Within r²SCAN+rVV10, trigonal Zr$_3$SSe$_2$Te$_3$ (P3m1) is found to have a volume of 28.0 Å³/atom. Within AM05, W4GeC2As (P-6m2) (remark: doubtful: it includes the strain energy of another functional's geometry) is found to have a formation energy of 0.13 eV/atom. orthorhombic LaAuS$_2$ (Pnnm) was studied in MACE-MPA-0 (machine-learned potential), where its volume equals 25.8 Å³/atom. Within DFT-HSE06, monoclinic Al$_5$BNP$_3$As$_2$ (Pm) is found to have a mean electron effective mass of 0.36 m_e. rhombohedral CdNi$_4$Ga$_3$ (R$\bar{3}$m) was studied in DFT-r2SCAN, where its density of states within about 0.2 eV of the Fermi level equals 0.414 states/eV per atom. Within DFT-HSE06, orthorhombic RbZnAuTe$_2$ (Cmme) (under biaxial strain of +2.4% in the (010) plane) is found to have a theoretical smallest direct gap of 2.483 eV, an energy relative to the unstrained cell of 3.201 meV/atom and a mean in-plane stress, positive in tension of 0.639 GPa. orthorhombic C$_6$H$_6$O$_7$ (P2$_1$2$_1$2$_1$) (under an applied pressure of 0.5 GPa) was studied in r²SCAN+D3(BJ) (remark: doubtful), where its mean electron effective mass equals 5.44 m_e. CsMg2Cu2As3 (Pmmm) (at 1.5 GPa) was studied in DFT-PBEsol, where its volume equals 21.8 Å³/atom. triclinic C$_{12}$H$_{12}$N$_2$Te$_2$ (P$\bar{1}$) (+2.4% [001] uniaxial strain, lateral dimensions fixed) was studied in HSE06+D3(BJ), where its theoretical band gap equals 2.15 eV. monoclinic Cd$_4$Se$_3$Te (Cm) (+2.4% biaxial strain parallel to (100), zero out-of-plane strain) was studied in DFT-PBEsol, where its energy relative to the unstrained cell equals 10.11 meV/atom and its mean in-plane stress, positive in tension equals 2.378 GPa. Within r²SCAN+D3(BJ), C12H4Cl4S4 (P21/c) (at 1 GPa) is found to have a longest distance from C to its first shell of neighbours of 1.415 Å and a change in volume of -6.305 %. tetragonal ZrNi$_2$Sb$_2$ (I4/mmm) was studied in LAK, where its volume equals 18.9 Å³/atom. NiAs-type ScTe was studied in DFT-r2SCAN, where its volume equals 25.8 Å³/atom. orthorhombic Cu$_2$GaAlSe$_4$ (Aem2) was studied in PBEsol+D3(BJ) (remark: doubtful: it includes the strain energy of another functional's geometry), where its formation energy equals -0.42 eV/atom. trigonal ZrSnPtS$_6$ (P3m1) was studied in r²SCAN+rVV10, where its formation energy equals -0.98 eV/atom. Within DFT-HSE06, Zn2SnGeP4 (C2) (C2 order) is found to have a theoretical band gap of 1.95 eV.